Calculations on fluorite-type cobalt disilicide in Fm-3m, cubic with PW91 (remark: doubtful: it includes the strain energy of another functional's geometry) yield a formation energy of -0.43 eV/atom. Experiment gives it a formation enthalpy of -24.6 kcal/mol (298 K).
Calculations on Cd<sub>5</sub>Se<sub>2</sub>Te<sub>3</sub> in Cm, monoclinic with WC yield a calculated widest DOS gap near the Fermi level E<sub>F</sub> of 0.203 eV and a calculated energy gap between occupied and unoccupied states of 0.203 eV. Experiment gives CdSe0.4Te0.6 (alloy) a band gap of 1.32 eV (minimum of gap versus composition).
Calculations on the (100) surface of TiIrSi2 in Pmn21 (3.9 Å film) with PET-MAD-S 1.6 (machine-learned potential) yield a surface energy per unit area of 1.59 J/m2.
With DFT (PBE), we obtain for the FeB-type titanium monoboride(001) surface (thickness t = 4.5 Å) a vacuum work function of 3.85 eV.
Calculations on the 6R-calcium digermanide(11-20) surface in R-3m, rhombohedral (thickness t = 8.0 Å) with DFT (PBEsol) (remark: doubtful) yield a vacuum work function of 3.70 eV.
Calculations on L10 CoNi with DFT (PBEsol) yield a net spin moment of 1.20 μB per atom. As measured, Co0.5Ni0.5 (alloy, fcc, Fm-3m) has a saturation moment per atom of 1.173 μB (298 K).
With DFT (PBEsol), we obtain for a neutral O<sub>i</sub> center in MgCo<sub>4</sub>O<sub>8</sub> in R3m, rhombohedral (26-atom supercell) a calculated energy gap between occupied and unoccupied states of 0.000 eV.
With DFT (PBEsol), we obtain for the rock salt yttrium monobismuthide(001) surface in Fm-3m, cubic (thickness t = 9.4 Å) a DOS within ~0.2 eV of E<sub>F</sub> of 0.148 states/eV per atom.
With revPBE, we obtain for a Sn<sub>Ga</sub> center (next to 4 P) in Ga<sub>4</sub>P<sub>3</sub>As in Pmm2, orthorhombic (with 25% tin) a calculated energy gap between occupied and unoccupied states of 0.000 eV.
Calculations on RbKLa<sub>2</sub>Mg<sub>4</sub>O<sub>8</sub> in I4/mmm, tetragonal with DFT (PBEsol) (remark: doubtful) yield a harmonic mean of the directional hole effective masses of 1.520 m₀.
Calculations on a S<sub>Se</sub> center in PtSeTe in P3m1, trigonal (site fraction 1/9) with rev-vdW-DF2 yield a DOS within ~0.4 eV of E<sub>F</sub> of 0.299 states/eV per atom.
With DFT-LDA, we obtain for the WC-type molybdenum monophosphide(11-20) surface (thickness t = 9.7 Å) (remark: doubtful: it includes the strain energy of another functional's geometry) a surface energy per unit area of 2.92 J/m2.
With r2SCAN meta-GGA, we obtain for AlIn<sub>3</sub>Ga<sub>2</sub>Sb<sub>6</sub> in P1, triclinic a theoretical density of 5.367 g cm⁻³, a ⟨d<sub>NN</sub>⟩ of 2.700 Å, a lattice parameter a of 7.753 Å, a b of 7.753 Å, a c-axis lattice parameter of 8.619 Å and an average distance from In to its 4 nearest neighbors of 2.825 Å.
Calculations on the GeSiO<sub>4</sub>(001) surface in C2, monoclinic (thickness t = 12.7 Å) with HSE06@PBE yield an E<sub>vac</sub> − E<sub>CBM</sub> of 4.84 eV.
With MACE-MPA-0 (machine-learned potential), we obtain for the (10-10) surface of Cu2GaAlO4 in P-3m1 (5.0 Å film) a surface energy per unit area of 0.71 J/m2.
Calculations on the (001) surface of YNbO4 in P2/c (5.3 Å film) with DFT (PBE) (remark: doubtful: it includes the strain energy of another functional's geometry) yield a surface energy per unit area of 0.74 J/m2.
Calculations on RbKW<sub>2</sub>O<sub>6</sub> in Fm-3m, cubic with PET-OMAD-S (machine-learned potential) yield a volume per atom of 12.2 Å³ per atom.
With HSEsol, we obtain for a neutral Mg<sub>Ca</sub> center (6-fold site) in Ca<sub>2</sub>Mg<sub>4</sub>AsBi<sub>3</sub> in P3m1, trigonal (30-atom supercell) a calculated widest DOS gap near the Fermi level E<sub>F</sub> of 0.784 eV and a calculated energy gap between occupied and unoccupied states of 0.784 eV.
With DFT (PBE), we obtain for As substituting for Si (4-fold site) in CoNiSi4 in R-3m (1 in 16) (remark: doubtful: it includes the strain energy of another functional's geometry) a ΔE<sub>sub</sub> of 1.06 eV.
Calculations on PbSn<sub>4</sub>Se<sub>5</sub> in I4/mmm, tetragonal with rVV10 (remark: doubtful: it includes the strain energy of another functional's geometry) yield a formation energy of -0.48 eV/atom.
Calculations on a neutral V<sub>P</sub> center in tungsten monophosphide (WP) in P-6m2, hexagonal (36-atom supercell) with DFT (PBE) yield a DOS within ~0.4 eV of E<sub>F</sub> of 0.482 states/eV per atom.
With DFT (PBEsol), we obtain for Hf<sub>5</sub>ZrCN<sub>5</sub> in Cm, monoclinic a DOS within ~0.4 eV of E<sub>F</sub> of 0.271 states/eV per atom and an energy of mixing ΔE<sub>mix</sub> (reference states: Hf<sub>6</sub>CN<sub>5</sub> and Zr<sub>6</sub>CN<sub>5</sub>, both in space group C2/m) of -4.489 meV/atom.
Calculations on the CoNiAl<sub>2</sub>(110) surface in P4/mmm, tetragonal (thickness t = 6.0 Å) with CHGNet 0.3.0 (machine-learned potential) yield a surface energy per unit area of 1.29 J/m2.
With vdW-DF-C09, we obtain for a neutral V<sub>Mo</sub> center (site 2 of 4) in Mo<sub>4</sub>Se<sub>7</sub>Te in Pm, monoclinic (relative to the pure elements, supercell of 24 atoms) (remark: doubtful: it includes the strain energy of another functional's geometry) an E<sub>form</sub> of 4.38 eV.